tetraindium tritelluride (In4Te3) [Pnnm] was studied in r2SCAN+rVV10, where its lattice thermal conductivity κa at room temperature from r2SCAN BTE calculations equals 0.61 W/mK, its κph(300 K) parallel to b from the Peierls–Boltzmann equation at the r²SCAN level equals 0.49 W/mK, its κph ∥ c (300 K, BTE, r2SCAN) equals 0.91 W/mK, its phonon mean free path at which the normalized cumulative κL reaches 0.5 (BTE with r2SCAN, T = 300 K) equals 29.5 nm, its average lattice thermal conductivity κL at room temperature without isotope scattering (Boltzmann transport equation, r2SCAN) equals 0.67 W/mK and its r2SCAN BTE 4ph share of heat-carrying phonon scattering at room temperature equals 16.8 %. Na2Ge(OH)6 [R-3] was studied in r2SCAN, of the electrons alone, at long wavelengths, where its linear birefringence equals 0.038 and its refraction index equals 1.601. Within r2SCAN+U, LiTiO(PO4) [Pnma] is found to have a computed E_gap of 3.81 eV. TaNbO4 (tantalum niobium oxide) [C2/m] was studied in Boltzmann equation in r2SCAN, where its coherence fraction κC/(κP + κC) at room temperature from r2SCAN BTE calculations equals 1.89 %, its ratio of κL in the most conductive direction to that in the least conductive at room temperature (Boltzmann transport, r²SCAN) equals 1.65, its lowest principal lattice thermal conductivity at room temperature from the phonon Boltzmann equation with r2SCAN force constants equals 8.95 W/mK, its average phonon linewidth-to-frequency ratio at room temperature from the Boltzmann transport equation with r2SCAN equals 1.14 %, its direction-averaged lattice contribution to the thermal conductivity at room temperature from Boltzmann transport theory at the r2SCAN level equals 11.25 W/mK and its direction-averaged κL (r2SCAN, 300 K, 20 nm grains) equals 4.04 W/mK. Within r²SCAN, Ta3Al2C (tantalum aluminum carbide) [P4132] is found to have a magnetic moment of 0.00 Bohr magnetons per atom. InAl7Sb8 (indium aluminum antimonide) [F-43m] was studied in r2SCAN+rVV10, where its lattice thermal conductivity κa at room temperature from r2SCAN BTE calculations equals 27.04 W/mK, its κph(300 K) parallel to b from the Peierls–Boltzmann equation at the r²SCAN level equals 27.04 W/mK, its κph ∥ c (300 K, BTE, r2SCAN) equals 27.04 W/mK, its phonon mean free path at which the normalized cumulative κL reaches 0.5 (BTE with r2SCAN, T = 300 K) equals 213.3 nm, its average lattice thermal conductivity κL at room temperature without isotope scattering (Boltzmann transport equation, r2SCAN) equals 27.55 W/mK and its r2SCAN BTE 4ph share of heat-carrying phonon scattering at room temperature equals 15.4 %. Pb2PoTe [R-3m] was studied in HSE, where its computed E_gap equals 0.89 eV. Within r2SCAN+rVV10, Sr3Nb6O11 [P-3m1] is found to have a compression modulus of 158 GPa.